First-principles data

According to r2SCAN+U, Ca2MnB2O6 (C2/m) has a hole effective mass at 13° from the c* axis of 34 m_e and a hole effective mass along the b axis of 38 m_e.

According to r2SCAN, TcCa2Na3O6 (C2/m) has a calculated minimum direct band gap of 0.40 eV.

At the r2SCAN level, BiCuYb (P63mc) shows a real part ε_1 of the complex permittivity for 633 nm light of 15 and an optical dielectric constant (imaginary part, 633 nm) of 12.

According to r2SCAN, Pt3Pd4Cr2 (C2/m) has a Bader volume averaged over Cr sites of 10.1 Å3, a Bader volume averaged over Pd sites of 15.1 Å3 and a Bader volume averaged over Pt sites of 17.5 Å3.

According to r2SCAN, CoNiPt2 (P4/mmm) has an average volume per atom of 13.3 Å³ per atom.

According to r2SCAN, TbTm3P4O16 (Cm) has an E_f of -3.34 eV/atom.

According to r2SCAN+rVV10, C16H13Cl2P (P-1) has an E(VB) − E(VB−1) of 0.43 eV.

According to r2SCAN+rVV10, C9H16B10O (P-1) has an E(VB) − E(VB−1) of 0.23 eV.

According to r2SCAN, CaIrSn2 (Cmcm) has a real part ε_1 of the complex permittivity for 633 nm light of 3.9 and an optical dielectric constant (imaginary part, 633 nm) of 15.

According to r2SCAN, clinopyroxene MgGeO3 has an electron effective mass along a direction 5° from [001] of 0.37 m_e, an electron eff. mass (5° off the (100) normal) of 0.39 m_e and an electron effective mass along [010] of 0.41 m_e.

According to r2SCAN+rVV10, Ba2GaBiP (P21/m) has a calculated band gap including spin-orbit coupling of 0.00 eV.

According to r2SCAN, CaCu2AgAl2 (Cmmm) has a real part ε_1 of the complex permittivity for 633 nm light of -6.5 and an optical dielectric constant (imaginary part, 633 nm) of 11.